Simulation summary

La2Ni2In (Pbam), r2SCAN structure, axes c < a < b by DFT-PBEsol → ballistic conductance per unit area across the (001) plane 0.438 ×10¹⁵ S/m², ballistic conductance per unit area across the (100) plane 0.265 ×10¹⁵ S/m², ballistic conductance per unit area across the (010) plane 0.318 ×10¹⁵ S/m², ballistic conductance per unit area across the (110) plane 0.284 ×10¹⁵ S/m², ballistic conductance per unit area across the (101) plane 0.410 ×10¹⁵ S/m², ballistic conductance per unit area across the (011) plane 0.437 ×10¹⁵ S/m²